Simulation summary

* PdTi₂S₄ (space group #12): r2SCAN meta-GGA permittivity at 633 nm (ε1) 3.6, permittivity at 633 nm (ε2) 13
* Sc₂CoAs (space group #38): r2SCAN meta-GGA electrons per atom (filled shells, As 4p) 4.1, band centre from the Fermi level (filled shells, As 4p) -3.51 eV
* C16H11Cl3O5 (space group P-1): r²SCAN+rVV10 volume 10.7 Å³/atom
* AgSnGeO5 (space group C2/c): r²SCAN shifted to the HSE06 gap computed onset above band gap 0.09 eV, onset of direct absorption at 10 per μm 2.31 eV, direct absorption at 589 nm 0.00 per μm, efficiency of an ideal solar cell 0.5 μm thick by direct absorption 14.9 %
* Zr5Sn3B (space group P63/mcm): r2SCAN meta-GGA mean interband ε2 from 800 to 2500 nm 23
* C₁₆H₂₀S₂ (space group #20): HSE06 hybrid DFT computed band gap 2.76 eV
* La₂NiPdSb₂ (space group #187): r2SCAN meta-GGA states at the Fermi level 0.26 per eV per atom
* LiZnGaF₆ (space group #102): r2SCAN meta-GGA nearest neighbours (Ga–F) 1.90 Å, nearest neighbours (Li–F) 2.01 Å, nearest neighbours (Zn–F) 2.01 Å
* ZnPu₂F₈ (space group #12): r²SCAN+U mean Bader basin volume (Zn) 8.7 Å³, mean Bader basin volume (Pu) 17.8 Å³, mean Bader basin volume (F) 14.6 Å³
* RbK(O₂)₃ (space group #12): HSE06 hybrid DFT computed least direct gap 1.40 eV
* VMoFe₂ (space group #123): r2SCAN meta-GGA nearest neighbours (V–Fe) 2.53 Å, nearest neighbours (Mo–Fe) 2.63 Å
* Ho₂MgGe₂ (space group #127): r2SCAN meta-GGA quadrupole coupling size (Ge) 46.1 MHz, highest NQR line (Ge) 7.26 MHz
* SrNi₂Zn₂ (space group #70): r2SCAN meta-GGA computed band gap 0.00 eV
* La3HfSb5 (space group P63/mcm): r²SCAN+rVV10 band centre from the Fermi level (filled shells, Sb 5s) -9.20 eV, electrons per atom (filled shells, Sb 5p) 3.5, band centre from the Fermi level (filled shells, Sb 5p) -2.44 eV
* MgNiGeO₄ (space group #74): r²SCAN+U computed band gap 3.09 eV
* C8H24As6BiN2RbS12 (space group R-3): r²SCAN+rVV10 computed least direct gap with spin-orbit coupling 2.26 eV
* HfZnAl (space group #194): r2SCAN meta-GGA electrons per atom (filled shells, Hf 5d) 3.4, band centre from the Fermi level (filled shells, Hf 5d) -2.25 eV, electrons per atom (filled shells, Zn 3d) 9.9, band centre from the Fermi level (filled shells, Zn 3d) -7.69 eV, electrons per atom (filled shells, Al 3p) 2.8, band centre from the Fermi level (filled shells, Al 3p) -3.14 eV
* Cr₃PtN (space group #115): r2SCAN meta-GGA net magnetic moment 0.00 μB/atom
* Ba₃Al₃P₅ (space group #167): r²SCAN+rVV10 gap slope with pressure -27.0 meV/GPa, computed gap slope with log volume 1.22 eV, computed least direct gap slope with log volume 0.84 eV, hydrostatic bulk modulus 45.2 GPa
* half-Heusler DyNiSb: r2SCAN meta-GGA bulk over shear modulus 1.59, longitudinal sound speed 4.52 km/s, transverse sound speed 2.64 km/s, mean sound speed 2.93 km/s, Debye temperature 317 K, minimum lattice thermal conductivity 0.72 W/(m K)
* La2Rh4AgSb3 (space group P-4m2): r2SCAN meta-GGA colour CIELAB (L*) 75, colour CIELAB (a*) -3, colour CIELAB (b*) 0.00, colour CIELAB (C*) 3
* NbV₂Mo₂ (space group #166): r2SCAN meta-GGA bulk modulus 217 GPa
* Hf₄TiIn₃ (space group #123): r2SCAN meta-GGA bulk modulus 107 GPa
* YHfNi₂As₂ (space group #194): r2SCAN meta-GGA states at the Fermi level 0.39 per eV per atom